Calculated properties

Task: estimate the vdW-DF3-opt1 result for the (110) surface of MgRhNiIn (F-43m) (4.4 Å film) (remark: doubtful: it includes the strain energy of another functional's geometry).
Answer: surface energy σ 1.4 J/m²

Task: estimate the BEEF-vdW result for the (10-10) surface of Sc2AuAl3 (P63/mmc) (9.3 Å film) (remark: doubtful: it includes the strain energy of another functional's geometry).
Answer: surface energy σ 1.4 J/m²

Q: What does DFT-HSE06 give for BaIr₄Si₄(0 0 1) (#87) (thickness t = 4.1 Å) (remark: doubtful: it includes the strain energy of another functional's geometry)?
A: The surface energy σ is 1.6 J/m².

Task: estimate the DFT-PBEsol result for Y₂ScIn₃Se₆(0 1 0) (#12) (thickness t = 18.0 Å).
Answer: surface energy σ 0.7 J/m²

Q: What does DFT-r2SCAN give for the (010) surface of V4Pd (Fmmm) (4.2 Å film)?
A: The surface energy σ is 2.4 J/m².

Q: What does DFT-HSE06 give for Sr₂P(101̄1) (#166) (thickness t = 11.2 Å) (remark: doubtful: it includes the strain energy of another functional's geometry)?
A: The surface energy σ is 0.5 J/m².

Q: What does DFT-r2SCAN give for the (001) surface of RbBeF3 (P212121) (18.8 Å film)?
A: The surface energy σ is 0.2 J/m².

Task: estimate the DFT-r2SCAN result for CsMgI₃(101̄0) (#194) (thickness t = 7.0 Å).
Answer: surface energy σ 0.1 J/m²

Task: estimate the DFT-r2SCAN result for WB₄(101̄0) (#194) (thickness t = 7.6 Å).
Answer: surface energy σ 3.0 J/m²

Task: estimate the SOGGA result for YNiGa₂(0 0 1) (#63) (thickness t = 13.1 Å) (remark: doubtful: it includes the strain energy of another functional's geometry).
Answer: surface energy σ 1.8 J/m²

Q: What does DFT-PBEsol give for CsVCl₆(0 1 0) (#12) (thickness t = 10.3 Å)?
A: The surface energy σ is 0.0 J/m².

Q: What does PET-OMat-S (machine-learned potential) give for Co₂AlSi(1 1 0) (#225) (thickness t = 3.9 Å)?
A: The surface energy σ is 1.6 J/m².

Q: What does HSEsol give for the (110) surface of Nb2Au3 (I4/mmm) (8.1 Å film) (remark: doubtful: it includes the strain energy of another functional's geometry)?
A: The surface energy σ is 1.9 J/m².

Q: What does r2SCAN+D3(BJ) give for Y₂CF₂(112̄0) (#164) (thickness t = 10.9 Å)?
A: The surface energy σ is 1.8 J/m².

Task: estimate the DFT-r2SCAN result for Mo₂AsS₂(0 1 0) (#11) (thickness t = 7.9 Å).
Answer: surface energy σ 1.2 J/m²

Q: What does HSEsol give for AuZn₅(1 0 0) (#11) (thickness t = 7.7 Å) (remark: doubtful: it includes the strain energy of another functional's geometry)?
A: The surface energy σ is 1.2 J/m².

Task: estimate the EAM (force field) result for Pd₄Au₅(1 0 0) (#139) (thickness t = 17.0 Å).
Answer: surface energy σ 1.4 J/m²

Q: What does DFT-PBEsol give for La₂PdO₂(1 0 0) (#139) (thickness t = 5.9 Å)?
A: The surface energy σ is 1.0 J/m².

Q: What does PET-OMat-S (machine-learned potential) give for the (010) surface of ScZr2Bi (Cmcm) (10.4 Å film)?
A: The surface energy σ is 0.5 J/m².

Q: What does DFT-PBEsol give for Au₂Sb(112̄0) (#194) (thickness t = 8.3 Å)?
A: The surface energy σ is 0.9 J/m².

Q: What does DFT-HSE06 give for Sc₃Pt₂In(1 0 1) (#123) (thickness t = 6.3 Å) (remark: doubtful: it includes the strain energy of another functional's geometry)?
A: The surface energy σ is 1.5 J/m².

Task: estimate the DFT-PBEsol result for Ni₈Ga₂Sb(0 0 1) (#12) (thickness t = 10.9 Å).
Answer: surface energy σ 2.2 J/m²

Task: estimate the DFT-r2SCAN result for Mg₃ZrCu₄(101̄0) (#166) (thickness t = 3.8 Å).
Answer: surface energy σ 1.4 J/m²

Task: estimate the PET-OMAD-S (machine-learned potential) result for V₃W(0 0 1) (#63) (thickness t = 8.5 Å).
Answer: surface energy σ 2.8 J/m²